HfPd7Ge2 (I4/mmm); DFT (r2SCAN); Ge 4p PDOS per atom integrated over occupied states 2.8; occupied Ge 4p band center relative to the Fermi level -4.27 eV
orthorhombic LiZnPO4·H2O (Pna21); DFT (r2SCAN); average Bader volume of Li 3.0 Å³; average Bader volume of Zn 10.8 Å³; average Bader volume of H 2.3 Å³; average Bader volume of P 2.8 Å³; average Bader volume of O 17.1 Å³